First-principles data

r2SCAN+rVV10 predicts that the (110) surface of InGaAl2Sb4 (P-42m) has a specific surface energy of 0.68 J/m².

r2SCAN+rVV10 predicts that the (111) surface of KYTe4 (P4/nbm) has a specific surface energy of 0.49 J/m².